Simulation summary

DFT (r2SCAN) predicts that the (001) surface plane of calcium ruthenium oxide Ca2RuO4 (space group Pbca, no. 61) has an ionization potential of 2.73 eV.
DFT (r2SCAN) gives the (100) surface of BaSiH4 (space group Pnma) an ionization potential of 4.85 eV.
DFT (r2SCAN) predicts that the (0001) surface of Ca2AsI (space group R-3m) has an ionization potential of 4.96 eV.
r2SCAN+rVV10 predicts that the (01-12) surface plane of strontium calcium oxide Sr2CaO3 (space group P-3m1, no. 164) has an ionization potential of 3.89 eV.
DFT (r2SCAN) gives the Si3TeO9 (10-10) surface (space group P6_3/m, no. 176) an ionization potential of 7.22 eV.
DFT (r2SCAN) predicts that the (111) surface plane of zirconium molybdenum nitride Zr3MoN6 (space group Ia-3, no. 206) has an ionization potential of 5.34 eV.
r2SCAN+U predicts that the (-114) surface plane of nickel iron oxide Ni11Fe2O14 (space group P-1, no. 2) has an ionization potential of 5.18 eV.
r2SCAN+rVV10 gives the Y2O2Te (001) surface (space group I4/mmm, no. 139) an ionization potential of 6.18 eV.
DFT (r2SCAN) gives the (11-20) surface of SrInGe4N7 (space group P63mc) an ionization potential of 5.75 eV.
r2SCAN+rVV10 predicts that the Ge12Sb (001) surface (space group C2/m, no. 12) has an ionization potential of 4.67 eV.
DFT (r2SCAN) predicts that the (112) surface of La2O3 (space group P-4m2) has an ionization potential of 3.98 eV.
r2SCAN+rVV10 gives the (01-15) surface of Sr2Mg2Sb2Te (space group R-3m) an ionization potential of 4.14 eV.
DFT (r2SCAN) predicts that the (110) surface of chalcopyrite ZnGeAs2 (space group I-42d) has an ionization potential of 5.18 eV.
DFT (r2SCAN) gives the (130) surface plane of cerium zinc zirconium nitride CeZnZr3N6 (space group Cmc2_1, no. 36) an ionization potential of 4.16 eV.
r2SCAN+rVV10 gives the (0001) surface of CsCu3S2 (space group P-3m1) an ionization potential of 2.74 eV.
DFT (r2SCAN) predicts that the (121) surface plane of samarium scandium sulfide SmScS3 (space group Pnma, no. 62) (remark: 4f levels left out) has an ionization potential of 6.18 eV.
r2SCAN+rVV10 gives the W(N3)6 (10-10) surface (space group P-3, no. 147) an ionization potential of 7.22 eV.
DFT (r2SCAN) gives the (110) surface of Cd9In14GeS32 (space group C2/m) an ionization potential of 6.20 eV.
DFT (r2SCAN) predicts that the (001) surface of Pa2SnO6 (space group P-1) has an ionization potential of 5.41 eV.
DFT (r2SCAN) predicts that the (100) surface plane of cadmium beryllium oxide CdBeO2 (space group Pna2_1, no. 33) has an ionization potential of 5.75 eV.
r2SCAN+U+rVV10 predicts that the (0001) surface plane of nickel molybdenum oxide NiMoO4 (space group R-3, no. 148) has an ionization potential of 8.81 eV.
r2SCAN+rVV10 predicts that the Hf2Ge8TaMoF32 (2-11) surface (space group P-1, no. 2) has an ionization potential of 5.50 eV.
r2SCAN+rVV10 gives the (0001) surface plane of cesium yttrium oxide CsYO2 (space group R-3m, no. 166) an ionization potential of 2.18 eV.
DFT (r2SCAN) predicts that the (001) surface plane of zinc oxide ZnO (space group Cmcm, no. 63) has an ionization potential of 5.42 eV. Experiment gives ZnO (P63mc) an ionisation energy of 7.82 eV (photothreshold).